formula, space group, case, theory, remark, result
Y2CuSe, Cmcm, "(100) surface plane, film thickness 3.9 Å", vdW-DF3-opt1, -, E_vac − EF 3.12 eV
Ti5Sn3, P6_3/mcm, "substitutional rhodium impurity at the titanium site (8-fold site), 1 out of 20", BLYP, -, "near-Fermi-level density of states (DOS, window half-width ≈ 0.4 eV) 1.001 states/eV per atom"
TiMn2Ga3, Cmmm, "(100) surface plane, film thickness 3.8 Å", DFT-r2SCAN, doubtful, E_vac − EF 4.27 eV
Ti2CoCu, Fm-3m, "(110) surface plane, film thickness 8.4 Å", DFT-HSE06, -, "near-Fermi-level density of states (DOS, window half-width ≈ 0.2 eV) 0.544 states/eV per atom"
InAl3P2Sb2, R3m, -, DFT-HSE06, -, electron effective mass 0.15 m_e
GdAu2Si2, I4/mmm, "(100) surface plane, film thickness 6.3 Å", HSE12s, -, magnetic moment 1.50 μ_B/atom
BaRh6Si4, P-6m2, "Ga substituting for Si (9-fold site), 1 in 12", BEEF-vdW, -, "near-Fermi-level density of states (DOS, window half-width ≈ 0.4 eV) 0.404 states/eV per atom"
ScSe5, Cmcm, -, r2SCAN+D3(BJ), -, lattice constant a 3.529 Å; lattice constant b 14.29 Å; length of lattice vector c 12.19 Å
Ca3TaN3, Cmcm, "neutral calcium vacancy (4-fold site), 28-atom cell, chemical potentials of the pure elements", DFT-PBEsol, -, defect formation enthalpy ΔHf 4.27 eV
Y3PtAl3Si2, P-62m, "(10-10) surface plane, film thickness 5.9 Å", DFT-PBEsol, -, E_vac − EF 3.18 eV
Hf4AuSnN2, P-6m2, "(11-20) surface plane, film thickness 8.1 Å", DFT-r2SCAN, -, γ_surf 1.74 J/m2
mercury(II) sulfide, P4_2/mnm, "substitutional indium impurity at the mercury site, 1 out of 16", PET-OMat-S (machine-learned potential), -, substitution energy -1.14 eV
Pt2Au, I4/mmm, -, DFT-PBEsol, -, "near-Fermi-level density of states (DOS, window half-width ≈ 0.2 eV) 1.270 states/eV per atom; avg. Fermi velocity vF 3.627 10⁵ m/s"
FeAu2Zn, Fm-3m, -, DFT-PBEsol, -, "near-Fermi-level density of states (DOS, window half-width ≈ 0.4 eV) 0.854 states/eV per atom; spin polarization near the Fermi level -66.70 %; highest spin magnetic moment among all atomic sites 2.880 μB; magnetocrystalline anisotropy energy E_MCA (positive favors an easy axis) 0.000 meV atom⁻¹; magnetocrystalline anisotropy energy per unit volume (positive values favor an easy axis) 0.000 MJ/m³; mL (most magnetic element) 0.037 μB"
ScHfIr2, I4/mmm, "(100) surface plane, film thickness 8.8 Å", DFT-HSE06, doubtful: it includes the strain energy of another functional's geometry, γ_surf 2.05 J/m2
SiC2N4, Pn-3m, -, DFT-PBEsol, -, lattice constant a 6.669 Å
Ca6PdAu5, C2/m, "substitutional zirconium impurity at the calcium site (next to 6 Au and 2 Pd), 1 out of 18", DFT-HSE06, -, "near-Fermi-level density of states (DOS, window half-width ≈ 0.4 eV) 0.498 states/eV per atom"
KAgZrF6, P312, "Br substituting for F, 8.33% Br", WC, -, computed largest Eg near the Fermi energy 3.110 eV; computed energy of the lowest unoccupied state relative to the highest occupied state 3.110 eV
ordered Ti5Ge1.5Si1.5, P-62m, "substitutional nickel impurity at the silicon site, 1 out of 6", DFT-r2SCAN, -, "near-Fermi-level density of states (DOS, window half-width ≈ 0.4 eV) 0.721 states/eV per atom"
In6AsSb5, Amm2, "(010) surface plane, film thickness 8.9 Å", vdW-DF-cx, -, computed band gap Eg 0.00 eV
Na2YAgI6, R3, "neutral sodium self-interstitial, supercell of 30 atoms", DFT-PBEsol, "doubtful: the moment doesn't fit the electron count, so bands are partly filled on this k-mesh", total spin magnetic moment of the cell 0.553 μB; highest spin magnetic moment among all atomic sites 0.110 μB
orthorhombic perovskite potassium metaniobate, -, "substitutional germanium impurity at the niobium site, 1 out of 8", LC-ωPBE, doubtful, total spin magnetic moment of the cell 1 μB
CuGa4AlTe8, P-42m, "substitutional silicon impurity at the gallium site, 1 out of 8", DFT (LDA), doubtful, total spin magnetic moment of the cell 0.000 μB; highest spin magnetic moment among all atomic sites 0.000 μB
HgSnS, P-1, "neutral sulfur self-interstitial, 36-atom cell, chemical potentials of the pure elements", DFT (LDA), doubtful: it includes the strain energy of another functional's geometry, defect formation enthalpy ΔHf -0.81 eV